Calculated properties

Within GGA-PBEsol, NiTaP<sub>2</sub> in No. 194 is found to have an elastic stiffness coefficient c<sub>33</sub> of 389.5 GPa, an elastic stiffness coefficient c<sub>44</sub> of 149.0 GPa, a Poisson's ratio (Voigt–Reuss–Hill average) of 0.267, a longitudinal acoustic velocity (polycrystalline average) of 6.197 km/s, a S-wave velocity of the polycrystalline material of 3.494 km/s and an elastic Debye temperature θ<sub>D</sub> of 483.8 K.

MgLa<sub>2</sub>InN in No. 123 was studied in HSE, where its elastic stiffness coefficient c<sub>33</sub> equals 90.22 GPa, its elastic stiffness coefficient c<sub>44</sub> equals 65.92 GPa, its Poisson's ratio (Voigt–Reuss–Hill average) equals 0.233, its longitudinal acoustic velocity (polycrystalline average) equals 4.741 km/s, its S-wave velocity of the polycrystalline material equals 2.799 km/s and its elastic Debye temperature θ<sub>D</sub> equals 320.4 K.

Rb<sub>2</sub>NaLiTe<sub>2</sub> in No. 115 was studied in GGA-PBEsol, where its elastic stiffness coefficient c<sub>33</sub> equals 26.89 GPa, its elastic stiffness coefficient c<sub>44</sub> equals 8.04 GPa, its Poisson's ratio (Voigt–Reuss–Hill average) equals 0.282, its longitudinal acoustic velocity (polycrystalline average) equals 2.894 km/s, its S-wave velocity of the polycrystalline material equals 1.594 km/s and its elastic Debye temperature θ<sub>D</sub> equals 163.2 K.

Rb<sub>2</sub>CdCl<sub>2</sub>Br<sub>2</sub> in No. 139 was studied in PBE0, where its elastic stiffness coefficient c<sub>33</sub> equals 30.78 GPa, its elastic stiffness coefficient c<sub>44</sub> equals 4.90 GPa, its Poisson's ratio (Voigt–Reuss–Hill average) equals 0.310, its longitudinal acoustic velocity (polycrystalline average) equals 2.812 km/s, its S-wave velocity of the polycrystalline material equals 1.475 km/s and its elastic Debye temperature θ<sub>D</sub> equals 151.5 K.

Within GGA-PBEsol, BaHfP<sub>2</sub>O<sub>8</sub> in No. 164 is found to have an elastic stiffness coefficient c<sub>33</sub> of 82.39 GPa, an elastic stiffness coefficient c<sub>44</sub> of 43.15 GPa, a Poisson's ratio (Voigt–Reuss–Hill average) of 0.250, a longitudinal acoustic velocity (polycrystalline average) of 5.205 km/s, a S-wave velocity of the polycrystalline material of 3.003 km/s and an elastic Debye temperature θ<sub>D</sub> of 403.6 K.

Within GGA-PBEsol, Y<sub>4</sub>ZnAl<sub>3</sub> in No. 123 is found to have an elastic stiffness coefficient c<sub>33</sub> of 94.53 GPa, an elastic stiffness coefficient c<sub>44</sub> of 68.96 GPa, a Poisson's ratio (Voigt–Reuss–Hill average) of 0.248, a longitudinal acoustic velocity (polycrystalline average) of 5.164 km/s, a S-wave velocity of the polycrystalline material of 2.987 km/s and an elastic Debye temperature θ<sub>D</sub> of 349.8 K.

Within HSE, MoNiSi2 in P4/nmm is found to have an elastic stiffness coefficient c<sub>33</sub> of 338.7 GPa, an elastic stiffness coefficient c<sub>44</sub> of 144.2 GPa, a Poisson's ratio (Voigt–Reuss–Hill average) of 0.253, a longitudinal acoustic velocity (polycrystalline average) of 7.497 km/s, a S-wave velocity of the polycrystalline material of 4.314 km/s and an elastic Debye temperature θ<sub>D</sub> of 610.0 K.

Within GGA-PBEsol, Zr<sub>4</sub>InB<sub>2</sub>Se in No. 187 is found to have an elastic stiffness coefficient c<sub>33</sub> of 212.1 GPa, an elastic stiffness coefficient c<sub>44</sub> of 74.65 GPa, a Poisson's ratio (Voigt–Reuss–Hill average) of 0.241, a longitudinal acoustic velocity (polycrystalline average) of 5.712 km/s, a S-wave velocity of the polycrystalline material of 3.335 km/s and an elastic Debye temperature θ<sub>D</sub> of 419.2 K.

Within GGA-PBEsol, GaAlN2 in P3m1 is found to have an elastic stiffness coefficient c<sub>33</sub> of 383.2 GPa, an elastic stiffness coefficient c<sub>44</sub> of 97.60 GPa, a Poisson's ratio (Voigt–Reuss–Hill average) of 0.258, a calculated Vickers hardness (empirical relation) of 17.06 GPa, a longitudinal acoustic velocity (polycrystalline average) of 8.553 km/s and a S-wave velocity of the polycrystalline material of 4.882 km/s.

Within GGA-PBEsol, ZrIr2Ga in P4/mmm is found to have an elastic stiffness coefficient c<sub>33</sub> of 358.3 GPa, an elastic stiffness coefficient c<sub>44</sub> of 66.36 GPa, a Drude ħω_p (rms average over x, y and z) of 4.771 eV, a Drude plasma frequency for light polarized in the basal plane of 3.093 eV, an unscreened plasma frequency along c of 7.011 eV and a bulk resistivity × MFP, directional mean of 13.91 10⁻¹⁶ Ω m².

TaSi<sub>3</sub>C<sub>4</sub> in No. 156 was studied in GGA-PBEsol, where its elastic stiffness coefficient c<sub>33</sub> equals 492.2 GPa, its elastic stiffness coefficient c<sub>44</sub> equals 67.86 GPa, its Poisson's ratio (Voigt–Reuss–Hill average) equals 0.269, its longitudinal acoustic velocity (polycrystalline average) equals 8.023 km/s, its S-wave velocity of the polycrystalline material equals 4.513 km/s and its elastic Debye temperature θ<sub>D</sub> equals 667.5 K.

VNbCN in No. 109 was studied in GGA-PBEsol, where its elastic stiffness coefficient c<sub>33</sub> equals 554.1 GPa, its elastic stiffness coefficient c<sub>44</sub> equals 140.5 GPa, its Poisson's ratio (Voigt–Reuss–Hill average) equals 0.258, its longitudinal acoustic velocity (polycrystalline average) equals 8.732 km/s, its S-wave velocity of the polycrystalline material equals 4.985 km/s and its elastic Debye temperature θ<sub>D</sub> equals 770.5 K.

Within GGA-PBEsol, CaCuPN in No. 129 is found to have an elastic stiffness coefficient c<sub>33</sub> of 258.3 GPa, an elastic stiffness coefficient c<sub>44</sub> of 66.54 GPa, a Poisson's ratio (Voigt–Reuss–Hill average) of 0.261, a longitudinal acoustic velocity (polycrystalline average) of 6.645 km/s, a S-wave velocity of the polycrystalline material of 3.779 km/s and an elastic Debye temperature θ<sub>D</sub> of 518.9 K.

HfW<sub>3</sub>C<sub>2</sub>As<sub>2</sub> in No. 156 was studied in GGA-PBEsol, where its elastic stiffness coefficient c<sub>33</sub> equals 334.5 GPa, its elastic stiffness coefficient c<sub>44</sub> equals 116.6 GPa, its Poisson's ratio (Voigt–Reuss–Hill average) equals 0.358, its longitudinal acoustic velocity (polycrystalline average) equals 4.884 km/s, its S-wave velocity of the polycrystalline material equals 2.296 km/s and its elastic Debye temperature θ<sub>D</sub> equals 321.3 K.

Within GGA-PBEsol, Bi<sub>3</sub>O<sub>4</sub>I in No. 123 is found to have an elastic stiffness coefficient c<sub>33</sub> of 73.77 GPa, an elastic stiffness coefficient c<sub>44</sub> of 27.28 GPa, a Poisson's ratio (Voigt–Reuss–Hill average) of 0.273, a longitudinal acoustic velocity (polycrystalline average) of 3.564 km/s, a S-wave velocity of the polycrystalline material of 1.991 km/s and an elastic Debye temperature θ<sub>D</sub> of 248.2 K.

Within HISS+SOC, SrPbSO<sub>6</sub> in No. 149 is found to have an elastic stiffness coefficient c<sub>33</sub> of 125.4 GPa, an elastic stiffness coefficient c<sub>44</sub> of 41.40 GPa, a Poisson's ratio (Voigt–Reuss–Hill average) of 0.310, a longitudinal acoustic velocity (polycrystalline average) of 5.522 km/s, a S-wave velocity of the polycrystalline material of 2.898 km/s and an elastic Debye temperature θ<sub>D</sub> of 409.8 K.

Ti<sub>2</sub>MoC<sub>2</sub>Si in No. 187 was studied in GGA-PBEsol, where its elastic stiffness coefficient c<sub>33</sub> equals 359.9 GPa, its elastic stiffness coefficient c<sub>44</sub> equals 175.4 GPa, its Poisson's ratio (Voigt–Reuss–Hill average) equals 0.239, its longitudinal acoustic velocity (polycrystalline average) equals 8.391 km/s, its S-wave velocity of the polycrystalline material equals 4.912 km/s and its elastic Debye temperature θ<sub>D</sub> equals 715.3 K.

Within GGA-PBEsol, TaNb<sub>2</sub>B<sub>6</sub> in No. 166 is found to have an elastic stiffness coefficient c<sub>33</sub> of 469.8 GPa, an elastic stiffness coefficient c<sub>44</sub> of 233.1 GPa, a Poisson's ratio (Voigt–Reuss–Hill average) of 0.214, a longitudinal acoustic velocity (polycrystalline average) of 8.257 km/s, a S-wave velocity of the polycrystalline material of 4.981 km/s and an elastic Debye temperature θ<sub>D</sub> of 786.1 K.

TaNb<sub>2</sub>VN<sub>4</sub> in No. 156 was studied in GGA-PBEsol, where its elastic stiffness coefficient c<sub>33</sub> equals 836.1 GPa, its elastic stiffness coefficient c<sub>44</sub> equals 237.5 GPa, its Poisson's ratio (Voigt–Reuss–Hill average) equals 0.220, its longitudinal acoustic velocity (polycrystalline average) equals 8.226 km/s, its S-wave velocity of the polycrystalline material equals 4.926 km/s and its elastic Debye temperature θ<sub>D</sub> equals 750.1 K.

Within GGA-PBEsol, Fr5CuO2Se in P4/mmm is found to have an elastic stiffness coefficient c<sub>33</sub> of 41.08 GPa, an elastic stiffness coefficient c<sub>44</sub> of 4.11 GPa, a Poisson's ratio (Voigt–Reuss–Hill average) of 0.353, a longitudinal acoustic velocity (polycrystalline average) of 2.173 km/s, a S-wave velocity of the polycrystalline material of 1.036 km/s and an elastic Debye temperature θ<sub>D</sub> of 104.1 K.

Sr<sub>2</sub>CaInC in No. 123 was studied in HSE12s, where its elastic stiffness coefficient c<sub>33</sub> equals 75.62 GPa, its elastic stiffness coefficient c<sub>44</sub> equals 12.54 GPa, its Poisson's ratio (Voigt–Reuss–Hill average) equals 0.302, its longitudinal acoustic velocity (polycrystalline average) equals 3.804 km/s, its S-wave velocity of the polycrystalline material equals 2.025 km/s and its elastic Debye temperature θ<sub>D</sub> equals 214.6 K.

VNb<sub>4</sub>N<sub>5</sub> in No. 187 was studied in HSE, where its elastic stiffness coefficient c<sub>33</sub> equals 898.9 GPa, its elastic stiffness coefficient c<sub>44</sub> equals 244.8 GPa, its Poisson's ratio (Voigt–Reuss–Hill average) equals 0.211, its longitudinal acoustic velocity (polycrystalline average) equals 9.287 km/s, its S-wave velocity of the polycrystalline material equals 5.618 km/s and its elastic Debye temperature θ<sub>D</sub> equals 851.8 K.

Within HSE, Ir3Ge in I4/mcm is found to have an elastic stiffness coefficient c<sub>33</sub> of 538.9 GPa, an elastic stiffness coefficient c<sub>44</sub> of 127.5 GPa, an ω<sub>max</sub>(Γ) of the simulation cell of 294.9 cm-1, a Poisson's ratio (Voigt–Reuss–Hill average) of 0.313, a longitudinal acoustic velocity (polycrystalline average) of 5.142 km/s and a S-wave velocity of the polycrystalline material of 2.682 km/s.

Within GGA-PBEsol, Li<sub>2</sub>CdPbO<sub>4</sub> in No. 121 is found to have an elastic stiffness coefficient c<sub>33</sub> of 41.90 GPa, an elastic stiffness coefficient c<sub>44</sub> of 31.54 GPa, a Poisson's ratio (Voigt–Reuss–Hill average) of 0.334, a longitudinal acoustic velocity (polycrystalline average) of 3.602 km/s, a S-wave velocity of the polycrystalline material of 1.798 km/s and an elastic Debye temperature θ<sub>D</sub> of 257.9 K.

Y2ScRh3 in P4/mmm was studied in GGA-PBEsol, where its elastic stiffness coefficient c<sub>33</sub> equals 174.2 GPa, its elastic stiffness coefficient c<sub>44</sub> equals 44.02 GPa, its Drude ħω_p (rms average over x, y and z) equals 4.864 eV, its Drude plasma frequency for light polarized in the basal plane equals 4.750 eV, its unscreened plasma frequency along c equals 5.085 eV and its bulk resistivity × MFP, directional mean equals 14.03 10⁻¹⁶ Ω m².

AlMo<sub>4</sub> in No. 87 was studied in HSE, where its elastic stiffness coefficient c<sub>33</sub> equals 419.0 GPa, its elastic stiffness coefficient c<sub>44</sub> equals 134.3 GPa, its Poisson's ratio (Voigt–Reuss–Hill average) equals 0.279, its longitudinal acoustic velocity (polycrystalline average) equals 6.789 km/s, its S-wave velocity of the polycrystalline material equals 3.756 km/s and its elastic Debye temperature θ<sub>D</sub> equals 502.8 K.

Within HSE, Ti2PtLiIn2 in P-6m2 is found to have an elastic stiffness coefficient c<sub>33</sub> of 199.9 GPa, an elastic stiffness coefficient c<sub>44</sub> of 25.79 GPa, a Poisson's ratio (Voigt–Reuss–Hill average) of 0.355, a longitudinal acoustic velocity (polycrystalline average) of 4.435 km/s, a S-wave velocity of the polycrystalline material of 2.100 km/s and an elastic Debye temperature θ<sub>D</sub> of 272.1 K.

Within GGA-PBEsol, PtRh4Au4 in I4/mmm is found to have an elastic stiffness coefficient c<sub>33</sub> of 283.8 GPa, an elastic stiffness coefficient c<sub>44</sub> of 83.15 GPa, an ω<sub>max</sub>(Γ) of the simulation cell of 190.9 cm-1, a highest spin moment of any atom of 0.526 Bohr magnetons, a mixing energy relative to Pt<sub>5</sub>Au<sub>4</sub> and Rh<sub>5</sub>Au<sub>4</sub> in the I4/mmm structure of 2.332 meV/atom and a Poisson's ratio (Voigt–Reuss–Hill average) of 0.364.

LaRhAl<sub>5</sub> in No. 123 was studied in GGA-PBEsol, where its elastic stiffness coefficient c<sub>33</sub> equals 194.2 GPa, its elastic stiffness coefficient c<sub>44</sub> equals 63.28 GPa, its Poisson's ratio (Voigt–Reuss–Hill average) equals 0.220, its longitudinal acoustic velocity (polycrystalline average) equals 6.154 km/s, its S-wave velocity of the polycrystalline material equals 3.689 km/s and its elastic Debye temperature θ<sub>D</sub> equals 455.5 K.

Within GGA-PBEsol, Pd<sub>2</sub>PtAl<sub>3</sub> in No. 123 is found to have an elastic stiffness coefficient c<sub>33</sub> of 219.3 GPa, an elastic stiffness coefficient c<sub>44</sub> of 89.77 GPa, a Drude ħω_p (rms average over x, y and z) of 7.267 eV, a Drude plasma frequency for light polarized in the basal plane of 7.531 eV, an unscreened plasma frequency along c of 6.707 eV and a bulk resistivity × MFP, directional mean of 9.199 10⁻¹⁶ Ω m².

ZrTaSi in No. 139 was studied in SG4, where its elastic stiffness coefficient c<sub>33</sub> equals 347.1 GPa, its elastic stiffness coefficient c<sub>44</sub> equals 88.66 GPa and its Poisson's ratio (Voigt–Reuss–Hill average) equals 0.322.

HfTe in No. 187 was studied in GGA-PBEsol, where its elastic stiffness coefficient c<sub>33</sub> equals 208.2 GPa, its elastic stiffness coefficient c<sub>44</sub> equals 117.9 GPa, its Poisson's ratio (Voigt–Reuss–Hill average) equals 0.259, its longitudinal acoustic velocity (polycrystalline average) equals 4.209 km/s, its S-wave velocity of the polycrystalline material equals 2.400 km/s and its elastic Debye temperature θ<sub>D</sub> equals 280.7 K.